Calculated properties

(100) Mg$_{3}$Zn$_{2}$O$_{5}$ surface (space group C2/m, No. 12), 8.6 Å thick by PBE → electron affinity 3.8 eV
(110) zinc-blende indium antimonide surface, 18.8 Å thick by PW91 → electron affinity 4.1 eV; vs lab value: electron affinity = 4.59 eV (single crystal, (110) face, photoelectric threshold minus gap)
(100) BeCdSn$_{2}$P$_{4}$ surface (space group I$\bar{4}$, No. 82), 5.7 Å thick by PBE+D3 → electron affinity 3.5 eV
(0001) rhombohedral indium oxide surface, 4.8 Å thick by HSE06 → electron affinity 3.9 eV; vs lab value: In2O3 (Ia-3): electron affinity = 4.5 eV
TlInS2-II (space group R-3m), (11-20) surface, 7.7 Å film by PBEsol → electron affinity 4.6 eV
CaZrS$_{3}$ (calcium zirconium sulfide) (space group Pnma, No. 62), (010) surface, 5.5 Å thick by LDA → electron affinity 4.6 eV
Ag2ClBr (space group R-3m), (11-20) surface, 8.1 Å film by HSE06@PBE → electron affinity 4.4 eV
HgCd2S2Se (space group P3m1), (11-20) surface, 4.3 Å film by LDA → electron affinity 4.4 eV
GeAsSe (space group Pnna, No. 52), 2D sheet, 2L by r2SCAN → electron affinity 3.8 eV
In3Ga3S2Se4 (space group Cm), sheet, 2 layers by r2SCAN+D3(BJ) (remark: doubtful) → electron affinity 4.3 eV
BaCuP (space group P63/mmc), (11-20) surface, 8.2 Å film by LDA → electron affinity 2.8 eV
Al$_{2}$TeSe, Bi$_{Se}$ defect in a sheet, 1-in-9 replacement by PBE0@PBE (remark: doubtful) → electron affinity 4.4 eV